HSE06 (relaxed in HSE06) gives O interstitial in amorphous In-Ga-Zn-O (In:Ga:Zn = 1:3:6) (at a site where it rests at charge 0 as a peroxide ion, with O bonded to Zn at 2.04 Å, In at 2.27 Å, Zn at 2.34 Å, and O bonded to Zn at 1.99 Å, Zn at 2.12 Å) (remark: a learned potential made the glass; not checked against measurements, and a related check on crystals missed; one site in one model) a transition level below conduction band (0/-1) of 0.92 eV, a transition level below conduction band (-1/-2) of 1.27 eV, a transition level above valence band (0/-2) of 1.49 eV, a transition level above valence band (0/-1) of 1.66 eV and a transition level above valence band (-1/-2) of 1.31 eV.
PBEsol (partly with r²SCAN force constants) + T-matrix and Boltzmann transport gives N on Si's site in diamond cubic Si in Fd-3m (charge +1, no free-carrier scattering, 1e20 defects/cm³) (remark: the same calculation in r2SCAN missed its lab check on dopants that give free carriers) a lattice thermal conductivity at 200 K of 168 W/(m K), a lattice thermal conductivity at 400 K of 72.5 W/(m K) and a lattice thermal conductivity at 600 K of 46.8 W/(m K).
scalar-relativistic MP2 predicts that the isolated neutral Br–La diatomic system (lowest electronic state found, classical scattering by the repulsive part of the potential, by centre-of-mass energy) (remark: not checked against measurements; less sure, as one determinant describes the pair poorly) has a momentum-transfer cross section (at 100 eV) of 5.65 Å², a momentum-transfer cross section (at 300 eV) of 3.44 Å², a momentum-transfer cross section (at 1000 eV) of 1.84 Å² and a momentum-transfer cross section (at 3000 eV) of 0.962 Å².
scalar-relativistic PBE0 gives the isolated neutral V–Te diatomic system (lowest electronic state found, relative to the separate atoms) (remark: not checked against measurements) an interaction energy (2.2 Å apart) of -2.640 eV.
HSE06 on r²SCAN+rVV10 geometries gives zb-AlN:Er with Er on 16.7% of cation sites (stress-free, one quasi-random Al40Er8N48 cell) (remark: not checked against measurements) an energy relative to the wurtzite phase of 83.4 meV per formula unit.
LAK on r²SCAN geometries gives a Ga atom (bonded to 4 O; 2.76 Å from the defect) at interstitial H (charge -1; as H on metal; nearest metals Ga at 1.5 Å, Ga at 2.8 Å, Zn at 3.0 Å, Ga at 3.1 Å and Zn at 3.7 Å) in amorphous InGaZnO4 with a low mass density of 5.24 g cm⁻³ (remark: such values missed their lab check; a learned potential made the glass; usually not the lowest form at this charge) a quadrupole coupling C_Q of ⁷¹Ga of 14.3 MHz.
r²SCAN+rVV10 predicts that germanium-doped tetragonal-phase Hf0.5Zr0.5O2 (P42/nmc), doping level 25% of cation sites (stress-free, one quasi-random Hf12Zr12Ge8O64 cell) (remark: the tetragonal cell is distorted, and is tetragonal only on average; the cell is held, and may deform if free) has an effective polar phonon frequency of 268 cm-1.
rev-vdW-DF2 gives decomposition of adsorbed AlH(CH3)2 to adsorbed AlH(CH3) and adsorbed CH3 on Al/Rh-terminated RhAl(110) (remark: this method missed its lab check; a bond is so stretched that an adsorbate may be little more than its pieces; only an estimate, as no saddle converged) an activation barrier from the adsorbed reactant of 0.24 eV.
PBEsol + Landauer transport predicts that the (21-34) twin boundary in hexagonal close-packed titanium (remark: the same calculation in r2SCAN missed its lab check; its magnetic state is unsure) has a specific resistance of one spin channel alone (spin up) of 3.93 fΩ m² and a specific resistance of one spin channel alone (spin down) of 3.93 fΩ m².
DFT-r2SCAN gives single-layer SnSe with the SnS-type structure (at -4% biaxial strain, relaxed from a polar start) (remark: not checked against measurements) a calculated band gap of 1.1 eV.
HSE06 ΔSCF on r²SCAN+rVV10 geometries predicts that a Hf atom (bonded to 4 Cl, and to 3 O of the surface) of intact adsorbed HfCl4 on surface-hydroxylated (0001) α-Al2O3 (areal density of bridging OH = 15.3 nm⁻²) (coverage 0.73 per nm²) (remark: its lab check passed, but had no case like this; its calibration, in a metal, may not carry over; less sure for a transition metal in a compound) has a core-level Hf 4f7/2 binding energy (from the vacuum level of the adsorbate-free surface, calibrated to one measured line) of 21.33 eV.
DFT-r2SCAN gives B at an interstitial site in 4H-silicon carbide (in the lowest form on its migration path) (remark: not checked against measurements) a lowest principal value of the elastic dipole (positive if it expands the crystal) (charge +1, Fermi level at the valence band top) of 1.1 eV, a middle principal value of the elastic dipole (positive if it expands the crystal) (charge +1, Fermi level at the valence band top) of 1.1 eV and a highest principal value of the elastic dipole (positive if it expands the crystal) (charge +1, Fermi level at the valence band top) of 9.6 eV.
r²SCAN+rVV10 predicts that C2H4 adsorbed on bare TiN(100) (coverage 0.86 per nm², intact) has a deformation energy of the surface of 0.09 eV, a deformation energy of the adsorbate of 0.02 eV, an interaction energy of the deformed adsorbate and surface of -0.65 eV, a nonlocal dispersion term of the adsorption energy of -0.23 eV, a zero-point energy change on adsorption of 0.04 eV and a highest harmonic wavenumber of the adsorbate of 3225 cm-1.
transition-state theory on rev-vdW-DF2//r²SCAN+rVV10 predicts that the reaction O-[C3H9Si]* + MoO2Cl2 → O-MoOCl2(O[C3H9Si])* at a full inhibitor layer of (dimethylamino)trimethylsilane (bound by SiMe3(NMe2) + H* → SiC3H9* + C2H7N; 2.8 per nm²) on amorphous SiO2 with 4.1 OH/nm² (1.45 nm² cell, gas at 10 Pa) (remark: not checked against measurements; an unconfirmed saddle; one patch of a glass that a learned potential made; the slab has a lower form; with estimated vibrations) has a log10 of the rate constant of the reaction from the adsorbed state in s⁻¹ (400 °C) of 0.7.
DFT-HSE06 gives a Si dangling bond (backed by three N) near the interface of Si3N4 on the polar faces of GaN (5.1 Å into the amorphous Si3N4 from interface 2, the N face, (000-1), of GaN against Si3N4, total charge 0, reaction: among the atoms of Si-H + NH3, a step that breaks Si-H, Si-H and N-H and forms Si-H, Si-H and H-N) (remark: one path at one site in one model; a more direct path may be much lower; not checked against measurements) a forward barrier of 1.87 eV and a reverse barrier of 1.87 eV.
PBEsol on r²SCAN+rVV10 geometries predicts that perovskite BaTiO3 ((111) film clamped to the lattice of SrRuO3, space group R3m, pseudocubic axes a ≤ b ≤ c) (remark: this method missed its lab check) has an optical permittivity along a of 6.21, an optical permittivity along b of 6.21 and an optical permittivity along c of 6.23.
harmonic transition-state theory on r²SCAN+rVV10//rev-vdW-DF2 predicts that the surface reaction CF4_ads → CF3_ads + F_ads on single-crystal Rh(211) (remark: the same calculation in rev-vdW-DF2 missed its lab check on barriers; the energy of spin polarization is rev-vdW-DF2's; may be too high, as its change with spin is borrowed; the slab's lower magnetic state isn't used) has a log10 of the forward rate constant in s⁻¹ (200 °C) of -5.6, a log10 of the forward rate constant in s⁻¹ (300 °C) of -2.3, a log10 of the forward rate constant in s⁻¹ (400 °C) of 0.1, a log10 of the backward rate constant in s⁻¹ (300 °C, per site at unit coverages) of -10.7 and a log10 of the reaction probability per collision from the gas (300 °C) of -14.7.
binary-encounter-Bethe (BEB) theory on Hartree-Fock orbitals with an ωB97M-V threshold predicts that gaseous W(NH2)3 (name: triamidotungsten) (remark: not checked against measurements; Hartree-Fock's electronic state may differ from DFT's) has an electron-impact ionization rate coefficient (Maxwellian electrons, kT = 2 eV) of 7.5e-16 m³/s, an electron-impact ionization rate coefficient (Maxwellian electrons, kT = 3 eV) of 4.6e-15 m³/s, an electron-impact ionization rate coefficient (Maxwellian electrons, kT = 5 eV) of 2.4e-14 m³/s and an electron-impact ionization rate coefficient (Maxwellian electrons, kT = 10 eV) of 1.1e-13 m³/s.
r²SCAN+rVV10//rev-vdW-DF2 predicts that the elementary step SiHOC(CF3)(CHC(CF3)(O))* → SiH* + hfac* over Ir(211) (hfac: hexafluoroacetylacetonate) (remark: not checked against measurements) has a reaction energy (each species adsorbed separately) of -0.52 eV.
rev-vdW-DF2 on r²SCAN+rVV10 geometries predicts that the reaction Si-OH + H2O → Si-OH + H2O of one molecule with one Si-OH bond in amorphous SiO2 (OH/Si = 1/6, modeled as Si36O75H6) (at one 1.62 Å bond picked for a low transition state, with the attacked Si bonded to 4 O, and the leaving O to 1 H and 1 Si at an angle of 114° to the bond) (remark: the same calculation in r2SCAN+rVV10 missed its lab check on reaction energies; the glass is a bond-switching model; an exchange, so it measures only a rearrangement of the glass) has a reaction energy (from the free gas and the empty glass, with the by-product removed to the gas, negative if favourable) of -0.08 eV.
DFT-HSE06 gives Cl at an interstitial site in anatase titanium dioxide in I4_1/amd (in the lowest form on its migration path) (remark: a rival form or path lies close; not checked against measurements) a relaxation volume (charge +1, Fermi level at the valence band top) of 12.9 Å³ and a relaxation volume (charge +1, Fermi level at the conduction band bottom) of 12.7 Å³.
DFT-r2SCAN predicts that a F-for-O substitution next to H at an interstitial site in monoclinic hafnia (charge 0, at a 3-fold site of O, C1 symmetry, atom: the defect's H, with 3 Hf, 1 F and 3 O as neighbours) has a single-atom (Einstein) wavenumber (stiffest axis, with all other atoms held) of 1424 cm-1, a single-atom (Einstein) wavenumber (middle axis, with all other atoms held) of 1362 cm-1 and a single-atom (Einstein) wavenumber (softest axis, with all other atoms held) of 930 cm-1.
RPBE on rescaled r²SCAN geometries gives an added chlorine atom in amorphous Ti35Si22N43 (in one cell, at the highest saddle of the easiest endless path, with nearby atoms Ti 2.37, Ti 2.38, N 2.42, N 2.42, Ti 2.44, N 2.49, Ti 2.55 Å away, without zero-point energy) (remark: not checked against measurements; for H in metallic glasses such barriers are mostly above the measured ones; a learned potential made the glass) an activation energy of permeation (per atom, from Cl2 gas) of 3.11 eV.
PBEsol (partly with r²SCAN force constants) + T-matrix and Boltzmann transport gives Al at an interstitial site in rock-salt magnesium oxide (charge +3, no free-carrier scattering) (remark: the same calculation in r2SCAN missed its lab check on dopants that give free carriers; the defect's scattering is probably a little low) a lattice thermal conductivity at 300 K (1e17 defects/cm³) of 54.2 W/(m K), a lattice thermal conductivity at 300 K (1e18 defects/cm³) of 53.7 W/(m K), a lattice thermal conductivity at 300 K (1e19 defects/cm³) of 49.3 W/(m K), a lattice thermal conductivity at 300 K (1e20 defects/cm³) of 30.9 W/(m K) and a lattice thermal conductivity at 300 K (1e21 defects/cm³) of 12.7 W/(m K).